According to hybrid DFT (HSE06), tetragonal RuSc2Mg3 (P4/mmm) has a bulk modulus of 59 GPa.
According to DFT-PBEsol, PbSiGe2 (C2/m) (+1% uniaxial strain along [010]) (remark: without LO-TO splitting) has a highest zone-center phonon of 365 cm⁻¹.